Simulation summary

At the r2SCAN level, Sr4CrFeO6 (space group C2/m) (remark: not the ground state) shows an average bond length from Cr to its 4 closest atoms of 2.002 Å.